Simulation summary

low-density non-crystalline InGaZnO4 (mass density 5.24 g/cm³), In atom (neighbours O at 2.06, 2.13, 2.17, 2.18, 2.28 and 2.42 Å; nearest metal In at 3.28 Å; 4.45 Å from the defect) at an O vacancy (charge +1; the missing O was bonded to 2 In and 2 Zn; nearest metals In at 1.8 Å, In at 2.1 Å, Zn at 2.2 Å, Zn at 2.3 Å and Ga at 3.4 Å) / HSE06 on r2SCAN geometries (remark: a learned potential made the glass; this form is never the stable one in HSE06) / l = 0 component of the spin population in the atom's PAW augmentation sphere: 0.002 electrons / p-projected spin density integrated over the atomic PAW sphere: 0.002 electrons / spin-up minus spin-down d occupation in the atom's PAW sphere: 0.001 electrons